Calculated properties

Formula & System & Method & Remark & Core-level Cl 2p binding-energy shift (relative to Cl on O's site at charge +1) [eV] & Initial-state part of the Cl 2p shift (relative to Cl on O's site at charge +1) [eV] & Final-state (screening) part of the Cl 2p shift (relative to Cl on O's site at charge +1) [eV] \\
\hline
alpha-aluminum(III) oxide & Cl_O-F_O complex, charge -2, atom: Cl with 4 Al at 2.19 to 2.48 Å, 1 F at 2.34 Å and 5 O at 2.69 to 2.71 Å, part of the defect & r²SCAN ΔSCF & such values missed their lab check, which had only other elements & -2.21 & -1.96 & -0.25 \\